DFT results

r²SCAN+rVV10 predicts that a Cd atom (in CH3Cd; bonded to C, and to 3 Cu of the surface) of reacted CdMe2 (split into CH3Cd (on Cu) and CH3 (on Cu)) on bare Cu(111) (coverage 1.14 per nm²) (remark: other products may be lower) has a bonded Cd–C distance of 2.14 Å, a shortest Cd(adsorbate)–Cu(surface) bond length of 2.60 Å, a length of the longest bond from cadmium to surface copper of 2.69 Å and a height above the topmost non-hydrogen atom of the adsorbate-free surface of 2.2 Å.